DFT results

Cl at the Σ75 (3 -4 0)/(2 -11 10) 52.2° asymmetric GB in CsCl-type RuAl (most stable arrangement found, 3.0 solute atoms per nm²) was studied in RPBE (remark: not checked against measurements; the solute changed the boundary's structure; counted from an added atom in the bulk, though it's lower there on a host's site; a lower structure may exist), where its segregation energy from an interstitial site in bulk RuAl (negative if bound) (mean per solute atom) equals -4.52 eV.